With rev-vdW-DF2, we obtain for I in place of one Nb atom 4.6 Å below the Nb(110) surface a z(I) − z(top atoms of clean surface) of -4.57 Å, an off-centre displacement of the iodine atom of 0.01 Å, a nearest-neighbor I–Nb distance of 2.91 Å, a Bader charge on I of -0.81 e and a maximum host-atom displacement Δr_max of 0.10 Å.
With rev-vdW-DF2, we obtain for one I atom filling a monovacancy 4.5 Å beneath the Pd(111) surface a z(I) − z(top atoms of clean surface) of -4.40 Å, an off-centre displacement of the iodine atom of 0.11 Å, a nearest-neighbor I–Pd distance of 2.78 Å, a Bader charge on I of 0.41 e and a maximum host-atom displacement Δr_max of 0.12 Å.
Calculations on I_Al in RhAl(110) (Al/Rh-terminated, site depth 4.3 Å) with rev-vdW-DF2 yield a z(I) − z(top atoms of clean surface) of -4.23 Å, an off-centre displacement of the iodine atom of 0.08 Å, a nearest-neighbor I–Rh distance of 2.61 Å, a nearest-neighbor I–Al distance of 3.06 Å, a Bader charge on I of 0.21 e and a maximum host-atom displacement Δr_max of 0.17 Å.